Simulation summary

- monoclinic InAl₃P₂As₂ [Cm]: PET-OMAD-S (machine-learned potential) (remark: without LO-TO splitting) top optical phonon 418 cm-1
- tetragonal palladium silicide [P4/nmm]: LDA density of states within about 0.2 eV of the Fermi level 0.140 states/eV per atom
- trigonal InGaSSe [P3m1], ε_biax = -0.75% in the (0001) plane: HSE06+D3(BJ) calculated smallest direct gap 1.570 eV
- FePd [I41/amd]: PBEsol volume 13 Å³/atom
- triclinic Cs₂Sb₂SeTe₃ [P1]: PBEsol bulk modulus 8 GPa
- ZrHfGeS6 [P3m1]: LDA (remark: doubtful: the gap is so narrow that the bands may be crossed or inverted) calculated band gap 0.0 eV
- rhombohedral Zr₂V₃Cr [R-3m]: r²SCAN volume 16 Å³/atom
- B2 MnPd [Pm-3m], +2.4% biaxial strain in the (001) plane, other dimensions held: r²SCAN (remark: not the ground state) density of states within about 0.2 eV of the Fermi level 0.480 states/eV per atom, spin polarisation near the Fermi level -39.80 %, largest spin moment on one atom 4.307 μB, mean in-plane stress, positive in tension 4.997 GPa; vs measured: unstrained MnPd (P4/mmm): ordered moment = 4.4 μB (for Mn, neutron diffraction)